Calculated properties

crystal & symmetry & system & method & DOS within ~0.2 eV of E$_{F}$ [states/eV per atom] \\
\hline
Bi$_{2}$Sc$_{2}$Rb$_{2}$S & I4/mmm, no. 139 & at the lattice parameters of Cs$_{2}$Sc$_{2}$Bi$_{2}$S & r2SCAN-L & 0.212 \\